Calculated properties

Within PBEsol, PdAu3Cu2In3 [P-62m, hexagonal] is found to have an electronic DOS in a window of about ±0.4 eV centered on the Fermi energy of 0.315 states/eV per atom.

Within WC, BaSrAgB2S6 [Cm] is found to have an electronic DOS in a window of about ±0.4 eV centered on the Fermi energy of 0.145 states/eV per atom.

Within PBEsol, the neutral v_La defect in La2Au2Al [P4/mbm, tetragonal] (30 atoms/cell) is found to have an electronic DOS in a window of about ±0.4 eV centered on the Fermi energy of 0.744 states/eV per atom.

BaPt2 [Fd-3m, cubic] was studied in LDA, where its electronic DOS in a window of about ±0.4 eV centered on the Fermi energy equals 0.484 states/eV per atom.

Within r²SCAN, Y2Ir3AuSi4 [C222, orthorhombic] is found to have an electronic DOS in a window of about ±0.4 eV centered on the Fermi energy of 0.487 states/eV per atom.

Within r²SCAN+D3(BJ), the neutral v_Te defect (site 1 of 5) in Zr2Pd3Te10 [P-1, triclinic] (30 atoms/cell) (remark: doubtful: the average over energy may be far from the value at the Fermi level itself, and can even change the other way) is found to have an electronic DOS in a window of about ±0.4 eV centered on the Fermi energy of 0.433 states/eV per atom.

Within PBEsol, Hf substituting for Ta in Ta2V2C3 [P-1] (1 in 10) is found to have an electronic DOS in a window of about ±0.4 eV centered on the Fermi energy of 0.488 states/eV per atom.

Within SOGGA, the Cd_Sn defect in ζ-Cu10Sn3 [P6_3/m, hexagonal] (1/6 substitution) (remark: doubtful) is found to have an electronic DOS in a window of about ±0.4 eV centered on the Fermi energy of 0.230 states/eV per atom.